First-principles data

AM05 gives an Y4PdNi(001) slab (space group #15) (7.7 Å thin film) (remark: doubtful: it includes the strain energy of another functional's geometry) a surface formation energy of 1.22 J/m^2.

rSCAN predicts that K2FeRuO6 (space group #160) has a total magnetic moment per atom of 0.18 Bohr magnetons per atom.

optB88-vdW gives CsNa2Bi (space group #59) a computed highest occupied to lowest unoccupied eigenvalue gap of 0.000 eV.

DFT (LDA) gives a Zn3SeTe2(010) slab (space group #9) (12.6 Å thin film) an electron affinity of 3.92 eV.

DFT (r2SCAN) gives Hf substituting for Cd in CdSe (space group Fm-3m) (6.25% Hf) an a-axis lattice constant of 5.699 Å, an average distance from the dopant site to its 6 nearest neighbors of 2.707 Å and a ΔV_atom/V_atom of 0.736 %.

DFT (r2SCAN) gives the (11-20) surface of MgCd4S2Te3 (space group R3m) (4.4 Å film) a computed band-gap energy of 2.62 eV.

hybrid DFT (HSE06) gives Hg at the Cu position (HgCu) in CaCu2O4 (space group #53) (sublattice concentration 1/8) a computed maximum gap around the Fermi energy of 1.589 eV, a computed highest occupied to lowest unoccupied eigenvalue gap of 1.589 eV, a total spin moment ms of the cell of 1 μB and a largest single-site spin moment (m_max) of 0.235 μB.

hybrid DFT (HSE06) predicts that Al at the Sn position (AlSn) in Y6CoSn2 (space group #157) (sublattice concentration 1/6) has a DOS near EF (about ±0.4 eV) of 0.831 states/eV per atom.

MEAM (force field) gives CrMn3Ni2 (space group Amm2) a θD from elastic constants of 377.4 K.

DFT (r2SCAN) predicts that Fe4Pt4Ni (space group #139) (remark: doubtful: it includes the strain energy of another functional's geometry) has an enthalpy of formation of -0.21 eV per atom.

PET-MAD-S 1.6 (machine-learned potential) predicts that Ir2AuZn3 (space group #123) has an incompressibility of 172 GPa.

r2SCAN+rVV10 predicts that Br at the Te position (BrTe) in Ti5Te4 (space group #87) (sublattice concentration 1/12) (remark: doubtful: it includes the strain energy of another functional's geometry) has an energy of substitution of 0.32 eV.

HSE12 predicts that an isolated sheet of ordered Sn0.5Ge0.5Se2 (space group #15) (1L) has a computed band-gap energy of 1.29 eV.

hybrid DFT (HSE06) gives a Ba2Pd6GeAs(11-20) slab (space group #166) (10.0 Å thin film) a computed band-gap energy of 0.00 eV.

OFR2 predicts that Be at the Pt position (BePt) in 1T-PtSe2 (sublattice concentration 1/9) has a DOS near EF (about ±0.4 eV) of 0.258 states/eV per atom.

r2SCAN+D3(BJ)-ATM predicts that As substituting for S (site 4 of 4) in RbSbS2 (space group P-1) (1 in 16) (remark: doubtful: the result may have an error that comes from the set-up or the analysis) has a largest single-site spin moment (m_max) of 0.436 μB.

DFT-PBEsol gives a neutral Au interstitial in NbAu2Ag (space group Cm) (36-atom cell) a DOS near EF (about ±0.4 eV) of 0.490 states/eV per atom.

TM predicts that an AuSn2Sb(11-20) slab (space group #166) (6.3 Å thin film) has a DOS near EF (about ±0.2 eV) of 0.497 states/eV per atom.

DFT (r2SCAN) predicts that Mg2HgZnTe4 (space group P3m1) has an a-axis lattice constant of 4.523 Å, a lattice parameter c of 14.86 Å, a ρ_calc of 5.203 g/cm³, a ⟨dNN⟩ of 2.751 Å and a smallest interatomic separation of 2.664 Å.

DFT (r2SCAN) gives a RbCo2Se2(101) slab (space group #139) (11.0 Å thin film) (remark: doubtful: it includes the strain energy of another functional's geometry) a surface formation energy of 0.53 J/m^2.

DFT (r2SCAN) gives Fe at the Cu position (FeCu) (next to 3 In and 6 Y) in YCuIn (space group #157) (sublattice concentration 1/9) a DOS near EF (about ±0.4 eV) of 0.474 states/eV per atom, a spin polarization around the Fermi energy of -7.90 %, a total spin moment ms of the cell of 2.019 μB and a largest single-site spin moment (m_max) of 2.698 μB.

PET-MAD-S 1.6 (machine-learned potential) predicts that SnN2 (space group #205) has an enthalpy of formation of 0.30 eV per atom.

PET-OMat-S (machine-learned potential) gives Ca at the Sr position (CaSr) in Sr2Pt3Ga4Sn (space group #115) (sublattice concentration 1/8) an energy of substitution of 0.07 eV.

PET-MAD-S 1.6 (machine-learned potential) predicts that a Ra2AuO3(001) slab (space group #71) (20.1 Å thin film) has a surface formation energy of 0.42 J/m^2.